Calculations on the tetragonal V<sub>4</sub>BeC<sub>4</sub> (001) surface in I4/m with DFT-PBEsol yield an electron work function of 4.34 eV.
Calculations on the (111) surface of Nb6NiAl in Pm-3 with DFT-r2SCAN yield an electron work function of 3.86 eV.
Calculations on the hexagonal LuRu<sub>3</sub>B<sub>2</sub> (11-20) surface in P6/mmm with DFT-r2SCAN yield an electron work function of 4.02 eV.
With DFT-r2SCAN, we obtain for the hexagonal V<sub>2</sub>GaC (10-10) surface in P6<sub>3</sub>/mmc an electron work function of 4.31 eV.